First-principles data

DFT-r2SCAN predicts that strontium lead sulfide (SrPbS2) in #123 has a density of 5.50 g/cm³, an energy above competing phases of -6 meV/atom and a cohesive energy of 4.21 eV/atom.